DFT results

HSE06 (VASP, on a learned potential's structure, mesh: 2) run on Bi hopping along Si³⁺-O-Si⁴⁺ at a Si(110)/SiO2 interface, model C (across 5: Si-O-Si 132°) finished: reaction energy ΔE for the diffusion step = -0.510 eV
HSE06 + spin-orbit coupling run on In dopant occupying Si site 22 in the amorphous Ti0.50Si0.50 contact film on Si (wide sample 4, neighboring atoms: 8 Ti and 2 Si) finished: ΔE_seg (bulk reference) = -0.65 eV, change in electron Schottky barrier height = -0.009 eV
r2SCAN (VASP) run on O on W(110) exposed to 9.5 L O2 at 300 K finished: differential adsorption energy ΔE_diff of the last O adatoms = -4.31 eV, mean adsorption energy of oxygen = -4.26 eV
LDA (CP2K, on a learned potential's structure, mesh ang: 28, transmission mesh ang: 130) run on a Σ5 twist (100) grain boundary in Cu finished: specific grain boundary resistance = 0.157 fΩ m²
CCSD(T) at the basis limit run on formation of H3Si–GaCl–SiH3 from GaCl and H3Si–SiH3 by insertion finished: insertion barrier ΔE‡ = 182.38 kJ mol⁻¹, E(products) − E(reactants) = -16.60 kJ mol⁻¹, S–T splitting of the inserting fragment = 354.45 kJ mol⁻¹
LDA (CP2K, on a learned potential's structure) run on (11-22) GB in Ru missing one atom each at its spacious site and its tight site finished: specific grain boundary resistance = 0.621 fΩ m²
kinetic Monte Carlo on the mean of r2SCAN and BEEF-vdW run on oxygen on Pt(111), after 3 L of O2 at 400 K (remark: a saddle wasn't confirmed) finished: θO = 0.00 ML
DFT (r2SCAN) run on Sb for Ge in plane 4 (site 6, with 2 Ge and 2 Si as neighbours) at a contact of amorphous Ti0.50(Si,Ge)0.50 on Si0.5Ge0.5, wide sample 6 finished: added volume ΔV from the dopant = 7.79 Å³, post-dopant-removal residual energy = 0.00073 eV, magnitude of the residual volume change ΔV_res after dopant removal = 0.17 Å³